{"compound": "Si-I", "system": "substitutional Au adjacent to interstitial Li, charge 0, spin 1, about C3v symmetry, nucleus: Si with 3 Si at 2.35 to 2.36 Å, 1 Au at 2.45 Å and 1 Li at 2.70 Å, 2.45 Å from the atom with the most spin, mean of 3 alike", "method": "HSE", "remark": "the ground state is unsure; the isotropic part lacks core polarization", "smallest-magnitude principal value of the ²⁹Si hyperfine tensor [MHz]": -40.9, "²⁹Si A-tensor principal component of second-largest magnitude [MHz]": -41.3, "²⁹Si principal hyperfine coupling constant of largest magnitude [MHz]": -85.1}
{"compound": "4H-CSi", "system": "N substituting for C adjacent to S substituting for C, 4H polytype, charge 0, spin 1/2, on the hexagonal site of C and the quasi-cubic site of C, about Cs symmetry, nucleus: Si with 4 C at 1.88 to 1.90 Å, 2.75 Å from the atom with the most spin, mean of 2 alike", "method": "HSE", "remark": "probably depends on the cell's size; the isotropic part lacks core polarization", "smallest-magnitude principal value of the ²⁹Si hyperfine tensor [MHz]": -8.25, "²⁹Si A-tensor principal component of second-largest magnitude [MHz]": -8.58, "²⁹Si principal hyperfine coupling constant of largest magnitude [MHz]": -14.3}
{"compound": "beta-N4Si3", "system": "Ge substituting for Si adjacent to Hf substituting for Si, charge -1, spin 1/2, about C1 symmetry, nucleus: Si with 4 N at 1.68 to 1.78 Å, 2.89 Å from the atom with the most spin, the higher in isotropic coupling's size of 2 such", "method": "HSE", "remark": "this charge is never the stable one; the isotropic part lacks core polarization", "smallest-magnitude principal value of the ²⁹Si hyperfine tensor [MHz]": 8.38, "²⁹Si A-tensor principal component of second-largest magnitude [MHz]": 8.69, "²⁹Si principal hyperfine coupling constant of largest magnitude [MHz]": -11.7}
{"compound": "alpha-quartz O2Si", "space_group": "P3221", "system": "Al substituting for Si adjacent to interstitial Li, charge -1, spin 1/2, about C1 symmetry, nucleus: Si with 4 O at 1.63 to 1.70 Å and 1 Li at 2.62 Å, 2.65 Å from the atom with the most spin", "method": "HSE", "remark": "this charge is never the stable one; the isotropic part lacks core polarization", "smallest-magnitude principal value of the ²⁹Si hyperfine tensor [MHz]": -85.8, "²⁹Si A-tensor principal component of second-largest magnitude [MHz]": -86.7, "²⁹Si principal hyperfine coupling constant of largest magnitude [MHz]": -125}